Simulation summary

## Cu1 Ru2 Sn3 Zr3 (space group P-62m)
r2SCAN results
ΔH_f: -0.48 eV atom⁻¹